Computed values

Pbcn W2C(111) on P21/c ZrO2(111) by r2SCAN+rVV10 → minimum interfacial distance 2.05 Å, interface dipole Δ 0.696 eV
In(110) on top of monoclinic ZrO2(11-1) by r2SCAN+rVV10 → minimum interfacial distance 2.32 Å, interface dipole Δ 0.263 eV
TiO(20-1) on top of SrS(100), coincidence cell 2 by r2SCAN+rVV10 → minimum interfacial distance 2.59 Å, interface dipole Δ 0.172 eV
Ti3Al(0001) on top of Si(111) by r2SCAN+rVV10 → minimum interfacial distance 2.46 Å, interface dipole Δ -0.294 eV
ScSe(100) on top of K2S(111) by r2SCAN+rVV10 → minimum interfacial distance 3.35 Å, interface dipole Δ 0.433 eV
VRh3(110) on top of CeO2(110) by r2SCAN+rVV10 → minimum interfacial distance 1.76 Å, interface dipole Δ 1.03 eV
HoTl(110) on top of LiCl(100) by r2SCAN+rVV10 → minimum interfacial distance 2.80 Å, interface dipole Δ 1.17 eV
WSi2(001) on top of cubic ZnS(110) by r2SCAN+rVV10 → minimum interfacial distance 2.26 Å, interface dipole Δ -0.0279 eV